Simulation summary

Crystal, System, Theory, Remark, Result
ferroelectric orthorhombic (Pca2_1) ZrO₂(001) sandwiched between WSi₂(110) electrodes under short-circuit conditions, "8 cation planes thick, tetragonal WSi2 strained to fit the film, abrupt single-domain model, polarization counted from cubic fluorite", r2SCAN+rVV10, the same calculation in HSE06 missed its lab check; the electrode is strained by up to 7.2%, electron barrier (interface that the polarization points away from) 1.37 eV; electron barrier (interface that the polarization points toward) 2.05 eV; hole barrier (interface that the polarization points away from) 3.06 eV; hole barrier (interface that the polarization points toward) 2.38 eV
shorted thin-film capacitor of wurtzite-structured AlN(0001) with Al-terminated NiAl(001) as top and bottom electrodes, "monodomain ferroelectric 8 cation layers thick, CsCl-type NiAl constrained to its in-plane lattice, abrupt interfaces", HSE06 band edges on the r2SCAN+rVV10 line-up, this method missed its lab check; the electrode is strained by up to 6.0%, electron barrier (interface that the polarization points away from) 1.95 eV; electron barrier (interface that the polarization points toward) 2.90 eV; hole barrier (interface that the polarization points away from) 3.75 eV; hole barrier (interface that the polarization points toward) 2.79 eV
a shorted capacitor of wurtzite Al0.67Sc0.33N (0001) between Ir(111) electrodes, "8 cation planes thick, ordered alloy with zigzag chains of the rarer cation, fcc Ir strained to fit the film, abrupt single-domain model", r2SCAN+rVV10, the same calculation in HSE06 missed its lab check, electron barrier (interface that the polarization points away from) 1.57 eV; electron barrier (interface that the polarization points toward) 2.01 eV; hole barrier (interface that the polarization points away from) 1.75 eV; hole barrier (interface that the polarization points toward) 1.31 eV
a shorted capacitor of wurtzite Al0.67Sc0.33N (0001) between Al(111) electrodes, "8 cation planes thick, ordered alloy with zigzag chains of the rarer cation, fcc Al strained to fit the film, abrupt single-domain model, with 1/3 N removed for each outermost cation at its top interface, polarized toward the top interface", LDA on r2SCAN+rVV10 geometries, the same calculation in HSE06 missed its lab check; an electrode reconstructed; a band edge may be pinned at the Fermi level, electron barrier (interface that the polarization points away from) 0.59 eV; electron barrier (interface that the polarization points toward) 0.25 eV; hole barrier (interface that the polarization points away from) 2.10 eV; hole barrier (interface that the polarization points toward) 2.43 eV
"ZrO₂(001) thin-film capacitor (polar Pca21 phase, SrO-terminated SrVO₃(001) electrodes, short-circuited)", "8 cation planes thick, cubic perovskite SrVO3 strained to fit the film, abrupt single-domain model, polarization counted from cubic fluorite", r2SCAN+rVV10, the same calculation in HSE06 missed its lab check; the electrode is strained by up to 6.3%; sensitive to spin, electron barrier (interface that the polarization points away from) 1.57 eV; electron barrier (interface that the polarization points toward) 1.78 eV; hole barrier (interface that the polarization points away from) 2.83 eV; hole barrier (interface that the polarization points toward) 2.62 eV
Pt(110)/w-Al₀.₆₇Sc₀.₃₃N(0001)/Pt(110) capacitor in short circuit, "single-domain ordered-alloy slab with 8 cation planes, minority cations forming zigzag chains, fcc platinum strained to fit the slab, atomically abrupt interfaces", PBEsol on r2SCAN+rVV10 geometries, the same calculation in HSE06 missed its lab check; the electrode is strained by up to 6.5%, electron barrier (interface that the polarization points away from) 1.64 eV; electron barrier (interface that the polarization points toward) 1.50 eV; hole barrier (interface that the polarization points away from) 1.08 eV; hole barrier (interface that the polarization points toward) 1.22 eV
short-circuited capacitor of tetragonal P42/nmc HfO₂(100) with Ti-terminated TiN(111) electrodes, "8 cation planes thick, clamped to the polar phase's lattice, pseudocubic indices, fourfold axis in the plane along the polar phase's long axis, rock-salt TiN strained to fit the film, abrupt single-domain model", PBEsol with a finer k-mesh on r2SCAN+rVV10 geometries, the same calculation in HSE06 missed its lab check, electron barrier (mean of both interfaces) 0.65 eV; hole barrier (mean of both interfaces) 3.88 eV
polar Pca2_1 Hf₀.₅Zr₀.₅O₂(001) slab between the V faces of two VN(111) electrodes shorted together, "8 cation layers, ordered alloy, rock-salt VN strained to match the film, abrupt interfaces, single domain, polarization referenced to cubic fluorite", RPBE on r2SCAN+rVV10 geometries, the same calculation in HSE06 missed its lab check, electron barrier (interface that the polarization points away from) 1.10 eV; electron barrier (interface that the polarization points toward) 1.42 eV; hole barrier (interface that the polarization points away from) 3.06 eV; hole barrier (interface that the polarization points toward) 2.74 eV
a shorted capacitor of polar (Pca21) HfO2 (001) between Nb(110) electrodes, "8 cation planes thick, bcc Nb strained to fit the film, abrupt single-domain model, polarization counted from cubic fluorite", TASK on r2SCAN+rVV10 geometries, the same calculation in HSE06 missed its lab check, electron barrier (interface that the polarization points away from) 1.98 eV; electron barrier (interface that the polarization points toward) 2.23 eV; hole barrier (interface that the polarization points away from) 3.89 eV; hole barrier (interface that the polarization points toward) 3.64 eV
t-BaTiO₃(001) (space group P4mm) between TiN(001) electrodes in short circuit, "16 cation planes thick, ending in TiO2 below and BaO above, rock-salt TiN strained to fit the film, abrupt single-domain model, polarized away from the top interface", r2SCAN+rVV10, "the same calculation in HSE06 missed its lab check; the electrode is strained by up to 6.1%; carriers spilled into the film in r2SCAN+rVV10, so barriers and fields reflect a pinned band edge, not the interface; rough, as the potential in the film isn't linear", electron barrier (interface that the polarization points away from) -0.49 eV; electron barrier (interface that the polarization points toward) -0.07 eV; hole barrier (interface that the polarization points away from) 2.72 eV; hole barrier (interface that the polarization points toward) 2.30 eV
a shorted capacitor of polar (Pca21) Hf0.5Zr0.5O2 (001) between RhAl(110) electrodes, "8 cation planes thick, ordered alloy, CsCl-type RhAl strained to fit the film, abrupt single-domain model, polarization counted from cubic fluorite", LDA on r2SCAN+rVV10 geometries, the same calculation in HSE06 missed its lab check, electron barrier (interface that the polarization points away from) 1.30 eV; electron barrier (interface that the polarization points toward) 1.68 eV; hole barrier (interface that the polarization points away from) 2.70 eV; hole barrier (interface that the polarization points toward) 2.32 eV
polar Pca2_1 Hf₀.₅Zr₀.₅O₂(111) slab between the (0001) faces of two ruthenium electrodes shorted together, "6 cation planes thick, ordered alloy, hcp Ru strained to fit the film, abrupt single-domain model, polarization counted from cubic fluorite, with Y in place of all the outermost cations and 1/2 O removed for each outermost cation at its top interface, polarized away from the top interface", HSE06 band edges on the r2SCAN+rVV10 line-up, this method missed its lab check, electron barrier (interface that the polarization points away from) 2.96 eV; electron barrier (interface that the polarization points toward) 2.42 eV; hole barrier (interface that the polarization points away from) 2.78 eV; hole barrier (interface that the polarization points toward) 3.32 eV
Ir(111)/w-Zn₀.₆₇Mg₀.₃₃O(0001)/Ir(111) capacitor in short circuit, "single-domain ordered-alloy slab with 8 cation planes, minority cations forming zigzag chains, fcc iridium strained to fit the slab, atomically abrupt interfaces", r2SCAN+rVV10, "the same calculation in HSE06 missed its lab check; a band edge is near the Fermi level in r2SCAN+rVV10, so carriers may spill into the film", electron barrier (interface that the polarization points away from) 0.07 eV; electron barrier (interface that the polarization points toward) 0.99 eV; hole barrier (interface that the polarization points away from) 2.07 eV; hole barrier (interface that the polarization points toward) 1.15 eV
Ir(001)/P4mm-BaTiO₃(001)/Ir(001) junction in short circuit, "17 cation planes thick, ending in TiO2, fcc Ir strained to fit the film, abrupt single-domain model", RPBE on r2SCAN+rVV10 geometries, "the same calculation in HSE06 missed its lab check; carriers spilled into the film in r2SCAN+rVV10, so barriers and fields reflect a pinned band edge, not the interface", electron barrier (interface that the polarization points away from) 0.29 eV; electron barrier (interface that the polarization points toward) -0.33 eV; hole barrier (interface that the polarization points away from) 1.60 eV; hole barrier (interface that the polarization points toward) 2.21 eV
wurtzite-structured AlN(0001) thin film with zirconium-terminated ZrB₂(0001) top and bottom electrodes shorted together, "monodomain ferroelectric 8 cation layers thick, AlB₂-type ZrB₂ constrained to its in-plane lattice, abrupt interfaces", PBEsol with a finer k-mesh on r2SCAN+rVV10 geometries, the same calculation in HSE06 missed its lab check, electron barrier (interface that the polarization points away from) 0.36 eV; electron barrier (interface that the polarization points toward) 2.44 eV; hole barrier (interface that the polarization points away from) 3.92 eV; hole barrier (interface that the polarization points toward) 1.84 eV
shorted thin-film capacitor of wurtzite-structured Al₀.₆₇Sc₀.₃₃N(0001) with Al-terminated IrAl(001) as top and bottom electrodes, "film thickness: 8 cation planes, alloy order: zigzag minority-cation chains, electrodes: CsCl-type IrAl strained to the film, interfaces: abrupt, single domain", r2SCAN+rVV10, the same calculation in HSE06 missed its lab check; the electrode is strained by up to 5.7%, electron barrier (interface that the polarization points away from) 0.35 eV; electron barrier (interface that the polarization points toward) 1.59 eV; hole barrier (interface that the polarization points away from) 3.09 eV; hole barrier (interface that the polarization points toward) 1.85 eV